[r²SCAN+rVV10] trigonal RhNi2Te6 (P-31m): density of states within about 0.2 eV of the Fermi level = 0.381 states/eV per atom
[HSE06] tetragonal BaPtAuAs2 (P4/nmm), neutral Pt antisite on the As site (5-fold site), 30-atom simulation cell: density of states within about 0.4 eV of the Fermi level = 0.320 states/eV per atom
[r²SCAN] monoclinic CdHgZn2Se4 (Pm): calculated band gap = 0.80 eV
[r²SCAN+D3(BJ)] trigonal Pt5S3Se5Te2 (P3m1), Bi-on-Se substitution (site 5 of 5), 5% Bi substitution: density of states within about 0.4 eV of the Fermi level = 0.248 states/eV per atom